DFT results

| Compound | Symmetry | Case | Theory | Remark | Result |
|---|---|---|---|---|---|
| baddeleyite-type HfO2 | - | Pb_Hf defect, charge -1, spin 1/2, about C1 symmetry | PBEsol on HSE06 geometries | this charge is never the stable one | integrated spin density summed over all Hf sites 0.06 electrons; integrated spin density summed over all O sites 0.65 electrons; integrated spin density summed over all Pb sites 0.29 electrons |
| ZrHfO4 | Pc | nearest-neighbor W_Hf–O_i pair, polar orthorhombic phase, Hf and Zr in alternate (001) planes, charge -1, spin 1/2, about C1 symmetry | PBEsol on HSE06 geometries | - | integrated spin density summed over all Hf sites 0.02 electrons; integrated spin density summed over all O sites 0.23 electrons; integrated spin density summed over all W sites 0.69 electrons; integrated spin density summed over all Zr sites 0.06 electrons |
| hexagonal La2O3 | P-3m1 | Hf on La's site next to Hf on La's site, charge -1, spin 1/2, about C1 symmetry | PBEsol on HSE06 geometries | this charge is never the stable one; the cell is far too small for this state | integrated spin density summed over all Hf sites 0.01 electrons; integrated spin density summed over all La sites 0.57 electrons; integrated spin density summed over all O sites 0.42 electrons |
| α-quartz SiO2 | P3_221 | nearest-neighbor Hf_Si–Zr_Si pair, charge +1, spin 1/2, about C1 symmetry | PBEsol on HSE06 geometries | - | integrated spin density summed over all Hf sites 0.00 electrons; integrated spin density summed over all O sites 1.02 electrons; integrated spin density summed over all Si sites 0.00 electrons; integrated spin density summed over all Zr sites -0.02 electrons |